Computed values

Within DFT-PBEsol, tetragonal RbKCa$_2$Sb$_2$ (P4mm, no. 99) is found to have a low-frequency dielectric constant of 12.9.
PbZn3TeSeS2 (Pm) was studied in DFT-PBEsol, where its low-frequency dielectric constant equals 13.4.
Within DFT (r2SCAN), CaPbSeO6 (P312) is found to have a low-frequency dielectric constant of 12.4.
Within DFT-PBEsol, triclinic Zn$_2$Cd$_2$SSe$_2$Te (P1, no. 1) (remark: doubtful) is found to have a low-frequency dielectric constant of 11.2.